With r²SCAN+rVV10, we obtain for 80.2ZrO2-15La2O3-4.8Ta2O5 glass (mol%) (remark: a learned potential made the glass) a ρ of 5.964 g/cm^3, a Young's modulus (Y) of 123 GPa, an average number of nearest neighbors per cation of 6.66, an average distance between bonded atoms of 2.226 Å and an E_form of -3.66 eV atom⁻¹.